Simulation summary

compound	system	theory	result
aqueous [Ru(C6H4NO2)(H2O)4]²⁺	octahedral, doublet, ligand bound by 1 carboxyl O and 1 ring N; ligand, in any protonation state: picolinate	ωB97M-V/SMD//B3LYP-D4 with no outer waters	Ru-O(carboxyl) bond order (Wiberg) 0.55; Wiberg bond index between Ru and the ring N of the ligand 0.48; lowest Ru–O(H2O) WBI 0.27; maximum Ru–OH₂ Wiberg bond index 0.39
aqueous [Ru(C3H2O4)(H2O)4]	octahedral, singlet, ligand bound by 2 carboxyl O; ligand, in any protonation state: malonate	ωB97M-V/SMD//B3LYP-D4 with no outer waters	Ru-O(carboxyl) bond order (Wiberg) 0.37; lowest Ru–O(H2O) WBI 0.25; maximum Ru–OH₂ Wiberg bond index 0.28
[Ru(C<sub>6</sub>H<sub>8</sub>N<sub>3</sub>O<sub>2</sub>)(H<sub>2</sub>O)<sub>3</sub>]2+ cation in aqueous media	octahedral, doublet, ligand bound by 1 amine N, 1 carboxyl O and 1 ring N, protonated at ring N; ligand, in any protonation state: L-histidinate	ωB97M-V/SMD//B3LYP-D4 with no outer waters	Ru-O(carboxyl) bond order (Wiberg) 0.53; Wiberg bond index between Ru and the ring N of the ligand 0.53; Wiberg bond index (WBI) for Ru–N(amine) 0.48; lowest Ru–O(H2O) WBI 0.26; maximum Ru–OH₂ Wiberg bond index 0.32